First-principles data

Ca3Al2Te6 [R3] was studied in MACE-MPA-0 (machine-learned potential), where its bulk modulus K equals 16 GPa. SrCaTe2 [R-3m] was studied in r²SCAN, where its computed minimum direct band gap equals 2.951 eV. AlScIn2N4 [Cm] was studied in GGA-PBEsol, where its effective mass of electrons equals 0.19 m₀. Within HISS, NaCaYF6 [P3] is found to have a computed minimum direct band gap of 11.11 eV, an arithmetic mean of the Voigt and Reuss shear moduli of 48.73 GPa, an aggregate Young's modulus Y (VRH) of 123.2 GPa, a c11 of 144.8 GPa, a c12 of 52.37 GPa and a c13 of 56.64 GPa. MoPdSe4 [P2_1/c] was studied in BEEF-vdW, where its computed electronic band gap equals 0.00 eV. In3B2NAs4 [R3m] was studied in GGA-PBEsol, where its min. optical phonon freq. at Γ (imag. as negative) equals 28.13 cm⁻¹. Within PET-OMAD-S (machine-learned potential), CsRbTeSe [P3m1] is found to have a volume of 43.1 A^3/atom. Sr2Mg3O5 [Immm] was studied in GGA-PBEsol (remark: without LO-TO splitting), where its ω_max(Γ) equals 595 cm⁻¹.